Simulation summary

crystal  system  functional  remark  energy change on moving the solute from a substitutional site in bulk Al3Sc to the segregation site [eV]
Cu substituting for Al at the Σ3 (112)[1-10] symmetric tilt grain boundary in L12 Al3Sc  substituting on the most open Al site, one solute atom per 1.64 nm²  DFT (r2SCAN)  not checked against measurements  0.31